## Ti2In (Cmcm), (001) surface, 12.0 Å film
PBEsol results
surface energy: 1.8 J/m²